WRu2Si [#123]
functional: DFT (PBEsol)
remark: without LO-TO splitting
highest optical phonon frequency at Γ: 355 cm^-1

PtAl [#10]
functional: r2SCAN meta-GGA
cell volume per atom: 14.4 Å³/atom

ZrCoCuZn [#216]
functional: DFT-LDA
calculated electronic band gap: 0.00 eV

Li2AgAl3Te6 [#157]
functional: DFT (PBEsol)
electron effective mass: 0.30 m_0